C34H22N2S6 (P-1, #2) was studied in r2SCAN with spin–orbit coupling, where its r2SCAN band gap with spin-orbit coupling equals 0.55 eV. Within r2SCAN+U+rVV10, Br6 Cs2 Hg1 Mn1 (Fm-3m, #225) is found to have a magnitude of the Mn spin magnetic moment with spin-orbit coupling of 4.50 Bohr magnetons. LiYbW2O8 (P2/c) was studied in r2SCAN meta-GGA, where its shortest W–O distance equals 1.78 angstrom, its shortest Li–O distance equals 2.03 angstrom and its shortest Yb–O distance equals 2.19 angstrom. Within r2SCAN meta-GGA, Sr2Pt2Ga (Immm) is found to have an absorption cross section per particle volume (C_abs/V) for a small sphere immersed in water, 400 to 700 nm of 25 μm²/μm³ and an absorption cross section per particle volume (C_abs/V) for a small sphere immersed in water, 700 to 1350 nm of 7.5 μm²/μm³. CuSF (P-1) was studied in r2SCAN meta-GGA, where its enthalpy of formation equals -0.96 eV atom⁻¹. Within r2SCAN meta-GGA, Ca1 Nb2 Rh3 (P4/mmm, #123) is found to have an average interband ε₂ between 800 and 2500 nm of 43. Within r2SCAN+rVV10, Ge1 Hg1 Se4 Tl2 (I-42m, #121) is found to have a density-of-states mass of conduction electrons of 0.65 m₀, a N_C (300 K) of 1.3e+19 cm⁻³, an energy separation between the two lowest conduction bands of 0.83 eV, an effective hole mass of 0.62 m₀, a m*_DOS,h of 0.77 m₀ and a valence-band effective DOS at 300 K of 1.7e+19 cm⁻³. Li9 N1 S3 (Pm-3m, #221) was studied in r2SCAN meta-GGA, where its N 2p electron count per atom (filled states) equals 5.0, its occupied N 2p band centre relative to the VBM equals -0.28 eV, its S 3p electron count per atom (filled states) equals 5.4 and its occupied S 3p band centre relative to the VBM equals -2.41 eV. GeSe2F5 (C2/m) was studied in r2SCAN+rVV10, where its calculated energy band gap equals 0.00 eV. Within r2SCAN meta-GGA, Pt2 Sc1 Zn1 (I4/mmm, #139) is found to have an absorption cross section per particle volume (C_abs/V) for a small sphere immersed in water, 400 to 700 nm of 16 μm²/μm³ and an absorption cross section per particle volume (C_abs/V) for a small sphere immersed in water, 700 to 1350 nm of 3.6 μm²/μm³. Within r2SCAN+U+rVV10, TlCaVBr6 (C2/c) is found to have an enthalpy of formation of -1.41 eV atom⁻¹. Within r2SCAN meta-GGA, C1 N3 Ti6 (P2_1/m, #11) is found to have a D(E_F) of 0.40 per eV per atom.